According to ωB97M-V/SMD//B3LYP-D4 with 12 explicit outer waters and a learned potential's vibrations, the aqueous conversion of [Zn(CN)(H2O)5]⁺ (octahedral, singlet, ligand bound by 1 C) to [Zn(CN)(H2O)4]⁺ (trigonal bipyramidal, singlet, ligand bound by 1 C) (balanced by liquid water; ligand, in any protonation state: cyanide) (remark: not checked against measurements; unsure by about 10 kJ/mol) has a standard Gibbs energy change at 25 °C of 2.0 kJ/mol.
According to rev-vdW-DF2, an Ru(0001) substrate with a pseudomorphic Co coating (remark: the same calculation in r2SCAN+rVV10 missed its lab check on wetting) has an energy per atom to add monolayer 1 from the unstrained bulk metal (negative if it wets) of 0.09 eV, an energy per atom to add monolayer 2 from the unstrained bulk metal of 0.12 eV, an energy per atom to add monolayer 3 from the unstrained bulk metal of 0.23 eV, a change in surface energy from the first monolayer, against the bulk metal of 0.22 J/m², a binding energy per atom of the first monolayer against free atoms (positive if bound) of 5.08 eV and an energy per atom to bury the first monolayer under the substrate's top layer of 0.31 eV.
At the r2SCAN+rVV10 level, one H2 molecule in HfSiO4 in non-crystalline form (static geometry at the minimum-energy site of one simulation cell, centre 2.73 Å from the closest atom of the guest-free glass, closest contact H···O = 2.54 Å) (remark: a learned potential made the glass) shows a Bader charge of the molecule of 0.00 e, a bond length in the molecule of 0.752 Å, a largest displacement of an atom of the glass of 0.09 Å and a strain energy of the glass of 0.02 eV.
According to RPBE + Boltzmann transport with electron-phonon scattering, BaPt (P63/mmc) (remark: the same calculation in r2SCAN missed its lab check) has a phonon-limited resistivity at 295 K (along a) of 32.0 μΩ cm, a phonon-limited resistivity at 295 K (along c) of 31.0 μΩ cm, a phonon-limited resistivity at 295 K (from the conductivity's mean over directions) of 31.7 μΩ cm and an electron mean free path at 295 K, as ρλ over the phonon-limited resistivity of 18.3 nm.
At the scalar-relativistic r2SCAN level, an isolated neutral Nb–Tl atom pair (μ < 0 if Tl is δ−, lowest-energy electronic solution found) shows a dipole moment (1.4 Å apart) of -2.30 D, a dipole moment (1.5 Å apart) of -2.22 D, a dipole moment (1.6 Å apart) of -2.07 D, a dipole moment (1.8 Å apart) of -1.58 D, a dipole moment (2 Å apart) of -0.66 D and a dipole moment (2.2 Å apart) of -0.87 D.
At the PBE0-D3(BJ)//ωB97X-D3(BJ) level, the gas-phase dissociative electron attachment e⁻ + ZnCl2(NHMe2) → ZnCl2⁻ + HNMe2 (remark: not checked against measurements) shows a thermochemical threshold energy at 0 K of -0.08 eV.
At the r2SCAN level, an O atom (neighbours Ga at 1.79 Å (which has 4 O), Ga at 1.79 Å (4 O), Zn at 2.39 Å (5 O); 2.58 Å from the defect) at an O vacancy holding one H (charge +1; as H on metal; the missing O was bonded to 1 Ga and 3 Zn; nearest metals Zn at 1.8 Å, Zn at 1.9 Å, Zn at 2.3 Å, Ga at 2.8 Å and Zn at 3.3 Å) in amorphous InGaZnO_x (In/Ga/Zn molar ratio 1/3/6) (remark: such values missed their lab check; a learned potential made the glass) shows a quadrupole coupling C_Q of ¹⁷O of -4.02 MHz and a field-gradient asymmetry η of 0.80.
At the r2SCAN ΔSCF on HSE06 geometries level, an O atom (bonded to 3 Al at 1.81 to 1.98 Å; 4.8 Å from the defect's centre; 1.0 Å into the amorphous Al2O3 from the interface) at an O vacancy (charge 0; 2.0 Å into the amorphous Al2O3 from the interface) in a stack of amorphous Al2O3 film on amorphous InGaZnO4 (remark: atoms' shifts narrowly missed their lab check; one small model of the interface; includes a wider rearrangement of the stack; the band offset between the layers probably has the wrong sign) shows a core-level O 1s binding-energy shift (relative to the mean line inside the amorphous InGaZnO4 without the defect) of 1.12 eV.
According to rev-vdW-DF2, the fragmentation of surface-bound Al(CH3CH(CH2)CH3)2Br into the adsorbates Al(CH3CH(CH2)CH3)Br and CH3CH(CH2)CH3 on γ-TiAl(110) terminated by aluminum (remark: this method missed its lab check) has an activation barrier from the adsorbed reactant of 0.09 eV and an energy of the transition state relative to the gas-phase reactant of -1.46 eV.
According to r2SCAN+rVV10, W(NtBu)2(NMe2)2 adsorbed on α-cristobalite SiO2(101) with 4.9 single silanols per nm² (undissociated, 0.61 molecules/nm²) has a net Bader charge on the adsorbate of 0.12 e and a vacuum level shift on adsorption of -0.86 eV.
According to rev-vdW-DF2//r2SCAN+rVV10, tetrakis(dimethylamido)hafnium adsorbed on a full inhibitor layer of butanethiol (bound by BuSH + OH* → C4H9S* + H2O; 5.7 per nm²), less one molecule per cell, on wurtzite-type CoO(0001) surface with a bridging OH coverage of 5.7 nm⁻² (model of the native oxide of Co) (1.40 nm² supercell) (remark: not checked against measurements; this method nearly closes the oxide's gap) has a molecular adsorption energy (negative if bound) of -0.47 eV.
At the r2SCAN+rVV10//rev-vdW-DF2 level, O adatom on Mo(110) precovered with 6.2 O atoms per nm² (surface cell area 1.12 nm²) (remark: the same calculation in rev-vdW-DF2 missed its lab check on clean surfaces) shows a formation energy (against H2O(g) and H2(g)) of -1.62 eV and a change in adsorption energy from the clean surface (positive if weaker) of 0.30 eV.